First-principles data

Experiment gives unstrained ThSi (orthorhombic, Pnma) a density of 9.03 g/cm³ (theoretical density). Within GGA-PBEsol, ThSi (space group P63/mmc) (+1.5% uniaxial strain along [0001]) is found to have a lattice constant a of 5.017 Å, a c-axis lattice parameter of 6.035 Å, a density ρ of 6.567 g/cm³, a mean NN distance of 2.897 Å, a shortest center-to-vertex distance in the Th coordination polyhedron of 2.897 Å and a distance from thorium to the furthest atom in its first coordination sphere of 3.017 Å.

Ag<sub>2</sub>CuAl (space group P3m1) (uniaxial [11-20] strain of +0.8%) was studied in GGA-PBEsol, where its lattice constant a equals 2.828 Å, its c-axis lattice parameter equals 8.656 Å, its density ρ equals 8.434 g/cm³, its mean NN distance equals 2.619 Å, its shortest center-to-vertex distance in the Cu coordination polyhedron equals 2.519 Å and its distance from copper to the furthest atom in its first coordination sphere equals 2.853 Å.